Simulation summary

| compound | space group | system | method | remark | result |
|---|---|---|---|---|---|
| amorphous Al2O3 with 7.2 OH per nm² | - | WCl5 adsorbed on a full inhibitor layer of acetylacetone (enol) (bound by Hacac + OH* → C5H7O2* + H2O; 3.6 per nm²), 1.11 nm² cell | transition-state theory on optB88-vdW//r2SCAN+rVV10 | not checked against measurements; one patch of a glass that a learned potential made; the slab has a lower form; with estimated vibrations | Arrhenius activation energy of molecular desorption (400 °C) 0.76 eV; log10 of the rate constant of molecular desorption in s⁻¹ (250 °C) 9.3; log10 of the rate constant of molecular desorption in s⁻¹ (400 °C) 11.0; log10 of the rate constant of molecular desorption in s⁻¹ (550 °C) 12.0 |
| RuSi (ruthenium monosilicide) | Pm3̄m, cubic | antisite mixing between the sublattices, S_LRO = 0.51, versus 1 for the ordered crystal and 0 for random site occupancy | DFT (PBEsol) | the lattice partly rebuilt itself on relaxing; a cell changed shape, which a film might not allow | shortest distance from Ru to the nearest Ru 2.47 Å; shortest distance from Ru to the nearest Si 2.24 Å; shortest distance from Si to the nearest Si 2.31 Å |
| polar orthorhombic (Pca21) Hf0.5Zr0.5O2 with Al on 12.5% of the cation sites and F on 6.25% of the anion sites | - | stress-free, one quasi-random Hf14Zr14Al4O60F4 cell, single domain, axis 1 the long one and 3 along the polarization as counted from fluorite | r2SCAN+rVV10 | not checked against measurements; a more distorted form of the stress-free polar phase is lower | elastic constant C11 290 GPa; elastic constant C22 373 GPa; elastic constant C33 376 GPa; elastic constant C23 128 GPa; elastic constant C13 79 GPa; elastic constant C12 116 GPa |
| isolated slab with 6 metal-atom layers built from bulk ferroelectric Pca21 Hf₀.₅Zr₀.₅O₂ in the (010) orientation | - | polar axis [001], Hf planes alternating with Zr planes, O → 2 Cl substitution at a coverage of 1 per 27 Å² on each surface | HSE06 on r2SCAN+rVV10 geometries | not checked against measurements | surface energy (mean of both faces, relative to the crystal and free HCl and H2O at 0 K) 1.02 J/m2; energy relative to the bulk monoclinic (P21/c) phase and free HCl and H2O at 0 K 348.2 meV per cation; energy of the crystal that it was cut from relative to the bulk monoclinic (P21/c) phase 66.5 meV per cation; energy change from the bare film (per O replaced by 2 Cl, taking up HCl and giving off H2O, negative if favorable) -1.342 eV; magnitude of the difference between its faces' vacuum levels 0.00 eV; change in ionisation energy from the bare film (from the bulk band edge, mean of both faces) 1.19 eV |
| ZrO2 | P42/nmc | interstitial Ru | r2SCAN meta-GGA | this charge state isn't settled | Bader charge of the Ru atom (defect charge +6) 2.00 e; Bader charge of the Ru atom (defect charge +4) 1.55 e; Bader charge of the Ru atom (defect charge +3) 1.39 e; Bader charge of the Ru atom (defect charge +2) 1.08 e; Bader charge of the Ru atom (defect charge 0) 0.44 e |
| the gas-phase dissociative ionization e⁻ + SnF(NH2) → Sn(NH2) + F⁺ + 2 e⁻ | - | - | PBE0-D3(BJ)//ωB97X-D3(BJ) | not checked against measurements | thermochemical threshold energy at 0 K 22.53 eV |
| non-crystalline In–Ga–Zn oxide with [In]:[Ga]:[Zn] = 1:3:6 | - | Zn atom (bonded to 4 O and 1 H; to 4 O without the defect; 1.96 Å from the defect) at interstitial H (charge -1; as H on metal; nearest metals Ga at 1.6 Å, Zn at 2.0 Å, Zn at 2.1 Å, Zn at 3.2 Å and Zn at 3.3 Å) | LAK on r2SCAN geometries | such values missed their lab check; a learned potential made the glass; usually not the lowest form at this charge | quadrupole coupling C_Q of ⁶⁷Zn 21.3 MHz |
| gas-phase reaction GaMe2Et → GaHMe2 + C2H4 | - | - | CCSD(T)//PBE0-D3(BJ) | the same calculation in ωB97M-V missed its lab check | activation enthalpy at 298 K (one step) 147.6 kJ/mol |
| gaseous TaCl(NH2)⁻ | - | triplet, anion of: amidochlorotantalum | ωB97X-D3(BJ) | a ground state's spin is unsure | zero-point energy 0.641 eV; lowest harmonic wavenumber 41 cm-1; highest harmonic wavenumber 3671 cm-1 |
| KCu₄Se₃ | P4/mmm, tetragonal | structure optimized with r2SCAN | r2SCAN + Boltzmann transport with a constant mean free path | this method missed its lab check; so anisotropic that a polycrystal's value can lie far from the mean | ordinary weak-field Hall coefficient at 295 K (negative if electron-like) (field along a) 12.1 ×10⁻¹⁰ m³/C; ordinary weak-field Hall coefficient at 295 K (negative if electron-like) (field along c) 5.91 ×10⁻¹⁰ m³/C; ordinary weak-field Hall coefficient at 295 K (negative if electron-like) (averaged over directions) 10.0 ×10⁻¹⁰ m³/C |
| gas-phase electron-impact dissociative ionization e + GeF₂Br → GeF₂⁺ + Br + 2e | - | - | CCSD(T)//ωB97X-D3(BJ) | not checked against measurements | thermochemical threshold energy at 0 K 12.60 eV |
| Hf_Co defect at a site 4.0 Å under the (0001) surface of ferromagnetically ordered Co | - | - | r2SCAN+rVV10 on rescaled rev-vdW-DF2 geometries | the same calculation in rev-vdW-DF2 missed its lab check on pure metals | substitution energy (Hf taken from solid Hf, Co returned to ferromagnetic solid Co) 0.39 eV |